[r2SCANh] CaRuAl₂ [Cmcm, No. 63]: D_calc = 4.06 g/cm^3, E_hull (compound itself excluded from the hull) = 182 meV per atom
[r2SCAN] SrPdF₄ [I4/mcm, No. 140]: D_calc = 4.95 g/cm^3, E_hull (compound itself excluded from the hull) = -5 meV per atom, atomisation energy per atom = 4.39 eV/atom [measured: density 4.97 g/cm³ (KBrF4 type, pycnometry)]